Cs3Cr2Br9 (P6_3/mmc), at 300 K
functional: r2SCAN+U+rVV10
cubic anharmonic force as a percentage of the harmonic force at classical thermal displacements: 22
four-phonon scattering as a percentage of all scattering of heat-carrying phonons: 12
coherence contribution to lattice thermal conductivity in percent: 20

Ag2GaS3 (Cc), at 300 K
functional: DFT (r2SCAN)
cubic anharmonic force as a percentage of the harmonic force at classical thermal displacements: 25
four-phonon scattering as a percentage of all scattering of heat-carrying phonons: 23
coherence contribution to lattice thermal conductivity in percent: 9

WMoSe4 (P-6m2), at 600 K
functional: r2SCAN+rVV10
cubic anharmonic force as a percentage of the harmonic force at classical thermal displacements: 18
four-phonon scattering as a percentage of all scattering of heat-carrying phonons: 4
coherence contribution to lattice thermal conductivity in percent: 0.00

ullmannite-type BiIrS, at 300 K
functional: DFT (r2SCAN)
cubic anharmonic force as a percentage of the harmonic force at classical thermal displacements: 13
four-phonon scattering as a percentage of all scattering of heat-carrying phonons: 5
coherence contribution to lattice thermal conductivity in percent: 0.00

CuPtO2 (Pmna), at 300 K
functional: DFT (r2SCAN)
cubic anharmonic force as a percentage of the harmonic force at classical thermal displacements: 15
four-phonon scattering as a percentage of all scattering of heat-carrying phonons: 13
coherence contribution to lattice thermal conductivity in percent: 0.00

InGeTe3 (R-3), at 300 K
functional: r2SCAN+rVV10
cubic anharmonic force as a percentage of the harmonic force at classical thermal displacements: 19
four-phonon scattering as a percentage of all scattering of heat-carrying phonons: 7
coherence contribution to lattice thermal conductivity in percent: 6

Ba4BiSbO (I4mm), at 600 K
functional: r2SCAN+rVV10
cubic anharmonic force as a percentage of the harmonic force at classical thermal displacements: 27
four-phonon scattering as a percentage of all scattering of heat-carrying phonons: 15
coherence contribution to lattice thermal conductivity in percent: 19

lithium scandium tetrafluoride (I4_1/a), at 300 K
functional: DFT (r2SCAN)
cubic anharmonic force as a percentage of the harmonic force at classical thermal displacements: 17
four-phonon scattering as a percentage of all scattering of heat-carrying phonons: 7
coherence contribution to lattice thermal conductivity in percent: 17

ZrTeS2 (P2_1/m), at 600 K
functional: r2SCAN+rVV10
cubic anharmonic force as a percentage of the harmonic force at classical thermal displacements: 24
four-phonon scattering as a percentage of all scattering of heat-carrying phonons: 9
coherence contribution to lattice thermal conductivity in percent: 4

Ba3Sc2MoO9 (P-3m1), at 300 K
functional: DFT (r2SCAN)
cubic anharmonic force as a percentage of the harmonic force at classical thermal displacements: 14
four-phonon scattering as a percentage of all scattering of heat-carrying phonons: 9
coherence contribution to lattice thermal conductivity in percent: 11

aluminum phosphite (P6_3/m), at 300 K
functional: DFT (r2SCAN)
cubic anharmonic force as a percentage of the harmonic force at classical thermal displacements: 13
four-phonon scattering as a percentage of all scattering of heat-carrying phonons: 16
coherence contribution to lattice thermal conductivity in percent: 6

FeAlTeO6 (P-31c), at 600 K
functional: r2SCAN+U
cubic anharmonic force as a percentage of the harmonic force at classical thermal displacements: 16
four-phonon scattering as a percentage of all scattering of heat-carrying phonons: 6
coherence contribution to lattice thermal conductivity in percent: 9

BaAs2O6 (P-31m), at 600 K
functional: DFT (r2SCAN)
cubic anharmonic force as a percentage of the harmonic force at classical thermal displacements: 16
four-phonon scattering as a percentage of all scattering of heat-carrying phonons: 8
coherence contribution to lattice thermal conductivity in percent: 7

chromium diselenide (R3m), at 600 K
functional: r2SCAN+rVV10
cubic anharmonic force as a percentage of the harmonic force at classical thermal displacements: 23
four-phonon scattering as a percentage of all scattering of heat-carrying phonons: 7
coherence contribution to lattice thermal conductivity in percent: 0.00

MnGeTeO6 (P-31c), at 600 K
functional: r2SCAN+U
cubic anharmonic force as a percentage of the harmonic force at classical thermal displacements: 17
four-phonon scattering as a percentage of all scattering of heat-carrying phonons: 10
coherence contribution to lattice thermal conductivity in percent: 9

MgTiO3 (P-1), at 600 K
functional: DFT (r2SCAN)
cubic anharmonic force as a percentage of the harmonic force at classical thermal displacements: 21
four-phonon scattering as a percentage of all scattering of heat-carrying phonons: 14
coherence contribution to lattice thermal conductivity in percent: 10

WMo2O6 (P4_2/mnm), at 600 K
functional: r2SCAN+U
cubic anharmonic force as a percentage of the harmonic force at classical thermal displacements: 21
four-phonon scattering as a percentage of all scattering of heat-carrying phonons: 7
coherence contribution to lattice thermal conductivity in percent: 5

LiGe2N3 (Cmc2_1), at 300 K
functional: DFT (r2SCAN)
cubic anharmonic force as a percentage of the harmonic force at classical thermal displacements: 14
four-phonon scattering as a percentage of all scattering of heat-carrying phonons: 2
coherence contribution to lattice thermal conductivity in percent: 0.00

Sr2Mg2Sb3 (C2/m), at 600 K
functional: r2SCAN+rVV10
cubic anharmonic force as a percentage of the harmonic force at classical thermal displacements: 29
four-phonon scattering as a percentage of all scattering of heat-carrying phonons: 17
coherence contribution to lattice thermal conductivity in percent: 16

α-zirconium monosilicide (Pnma), at 300 K
functional: DFT (r2SCAN)
cubic anharmonic force as a percentage of the harmonic force at classical thermal displacements: 13
four-phonon scattering as a percentage of all scattering of heat-carrying phonons: 2
coherence contribution to lattice thermal conductivity in percent: 0.00

thulium oxyiodide (P4/nmm), at 600 K
functional: r2SCAN+rVV10
cubic anharmonic force as a percentage of the harmonic force at classical thermal displacements: 20
four-phonon scattering as a percentage of all scattering of heat-carrying phonons: 18
coherence contribution to lattice thermal conductivity in percent: 5

Sc2TeSe2 (Immm), at 600 K
functional: r2SCAN+rVV10
cubic anharmonic force as a percentage of the harmonic force at classical thermal displacements: 26
four-phonon scattering as a percentage of all scattering of heat-carrying phonons: 22
coherence contribution to lattice thermal conductivity in percent: 7

Be4Te3Se (P-4m2), at 600 K
functional: DFT (r2SCAN)
cubic anharmonic force as a percentage of the harmonic force at classical thermal displacements: 23
four-phonon scattering as a percentage of all scattering of heat-carrying phonons: 16
coherence contribution to lattice thermal conductivity in percent: 1

spinel mercury chromium sulfide, at 300 K
functional: DFT (r2SCAN)
cubic anharmonic force as a percentage of the harmonic force at classical thermal displacements: 17
four-phonon scattering as a percentage of all scattering of heat-carrying phonons: 8
coherence contribution to lattice thermal conductivity in percent: 6

FeSeS (P2_1/c), at 300 K
functional: DFT (r2SCAN)
cubic anharmonic force as a percentage of the harmonic force at classical thermal displacements: 11
four-phonon scattering as a percentage of all scattering of heat-carrying phonons: 3
coherence contribution to lattice thermal conductivity in percent: 1

Ba4PdO6 (R-3c), at 600 K
functional: DFT (r2SCAN)
cubic anharmonic force as a percentage of the harmonic force at classical thermal displacements: 24
four-phonon scattering as a percentage of all scattering of heat-carrying phonons: 10
coherence contribution to lattice thermal conductivity in percent: 25

alpha-antimony(III,V) oxide, at 300 K
functional: DFT (r2SCAN)
cubic anharmonic force as a percentage of the harmonic force at classical thermal displacements: 13
four-phonon scattering as a percentage of all scattering of heat-carrying phonons: 6
coherence contribution to lattice thermal conductivity in percent: 7

NiBSe3 (C2/m), at 600 K
functional: r2SCAN+rVV10
cubic anharmonic force as a percentage of the harmonic force at classical thermal displacements: 21
four-phonon scattering as a percentage of all scattering of heat-carrying phonons: 6
coherence contribution to lattice thermal conductivity in percent: 1

SrMnSi2O6 (C2/c), at 600 K
functional: r2SCAN+U
cubic anharmonic force as a percentage of the harmonic force at classical thermal displacements: 20
four-phonon scattering as a percentage of all scattering of heat-carrying phonons: 15
coherence contribution to lattice thermal conductivity in percent: 26

AgAuS2 (C2/m), at 300 K
functional: r2SCAN+rVV10
cubic anharmonic force as a percentage of the harmonic force at classical thermal displacements: 20
four-phonon scattering as a percentage of all scattering of heat-carrying phonons: 29
coherence contribution to lattice thermal conductivity in percent: 2

SrLa2Se4 (Fd-3m), at 600 K
functional: r2SCAN+rVV10
cubic anharmonic force as a percentage of the harmonic force at classical thermal displacements: 30
four-phonon scattering as a percentage of all scattering of heat-carrying phonons: 20
coherence contribution to lattice thermal conductivity in percent: 21

SrCaSi (Pnma), at 600 K
functional: DFT (r2SCAN)
cubic anharmonic force as a percentage of the harmonic force at classical thermal displacements: 25
four-phonon scattering as a percentage of all scattering of heat-carrying phonons: 15
coherence contribution to lattice thermal conductivity in percent: 15